Computed values

At the LDA level, Al2AsPS4Se4 [P-4] (2 + 2 superlattice) shows an electron effective mass of 0.99 m_e.